compound & symmetry & method & result \\
\hline
WLaON₂ & P2₁/c, monoclinic & r2SCAN & plasma energy ħω_p 3.87 eV; root mean square (RMS) electron velocity on the Fermi surface 7.56 ×10⁵ m/s; product of electrical resistivity ρ and carrier mean free path λ 25.0 ×10⁻¹⁶ Ω m²; minimum plasma energy ħω_p 3.04 eV; largest intraband plasma frequency 5.07 eV; resistivity–mean free path product along the best axis 14.7 ×10⁻¹⁶ Ω m² \\
Sc-Cu-Ag compound Sc₄CuAg & F-43m, cubic & r2SCAN & plasma energy ħω_p 1.28 eV; root mean square (RMS) electron velocity on the Fermi surface 1.06 ×10⁵ m/s; product of electrical resistivity ρ and carrier mean free path λ 35.5 ×10⁻¹⁶ Ω m² \\
MnRuAs (manganese ruthenium arsenide) & Pnma, orthorhombic & r2SCAN & plasma energy ħω_p 0.41 eV; root mean square (RMS) electron velocity on the Fermi surface 1.20 ×10⁵ m/s; product of electrical resistivity ρ and carrier mean free path λ 398 ×10⁻¹⁶ Ω m²; minimum plasma energy ħω_p 0.36 eV; largest intraband plasma frequency 0.46 eV; resistivity–mean free path product along the best axis 335 ×10⁻¹⁶ Ω m² \\
V-Mo-Fe compound V₃MoFe₂ & P4/mmm, tetragonal & r2SCAN & plasma energy ħω_p 5.13 eV; root mean square (RMS) electron velocity on the Fermi surface 4.26 ×10⁵ m/s; product of electrical resistivity ρ and carrier mean free path λ 8.52 ×10⁻¹⁶ Ω m²; minimum plasma energy ħω_p 5.12 eV; largest intraband plasma frequency 5.13 eV; resistivity–mean free path product along the best axis 8.36 ×10⁻¹⁶ Ω m² \\
La₂Co₂Ge (lanthanum cobalt germanide) & C2/c, monoclinic & r2SCAN & plasma energy ħω_p 1.47 eV; root mean square (RMS) electron velocity on the Fermi surface 1.69 ×10⁵ m/s; product of electrical resistivity ρ and carrier mean free path λ 41.2 ×10⁻¹⁶ Ω m²; minimum plasma energy ħω_p 1.35 eV; largest intraband plasma frequency 1.62 eV; resistivity–mean free path product along the best axis 34.9 ×10⁻¹⁶ Ω m² \\
KCuTiSeS2 & P21/m & r2SCAN & plasma energy ħω_p 0.35 eV; root mean square (RMS) electron velocity on the Fermi surface 1.28 ×10⁵ m/s; product of electrical resistivity ρ and carrier mean free path λ 566 ×10⁻¹⁶ Ω m²; minimum plasma energy ħω_p 0.12 eV; largest intraband plasma frequency 0.53 eV; resistivity–mean free path product along the best axis 268 ×10⁻¹⁶ Ω m² \\
Ca-Sc-Ag compound CaScAg₄ & Cmmm, orthorhombic & r2SCAN & plasma energy ħω_p 4.47 eV; root mean square (RMS) electron velocity on the Fermi surface 5.38 ×10⁵ m/s; product of electrical resistivity ρ and carrier mean free path λ 14.4 ×10⁻¹⁶ Ω m²; minimum plasma energy ħω_p 4.26 eV; largest intraband plasma frequency 4.81 eV; resistivity–mean free path product along the best axis 13.0 ×10⁻¹⁶ Ω m² \\
LaNi₃P₂ (lanthanum nickel phosphide) & C2/m, monoclinic & r2SCAN & plasma energy ħω_p 2.98 eV; root mean square (RMS) electron velocity on the Fermi surface 2.58 ×10⁵ m/s; product of electrical resistivity ρ and carrier mean free path λ 16.1 ×10⁻¹⁶ Ω m²; minimum plasma energy ħω_p 2.48 eV; largest intraband plasma frequency 3.67 eV; resistivity–mean free path product along the best axis 11.5 ×10⁻¹⁶ Ω m² \\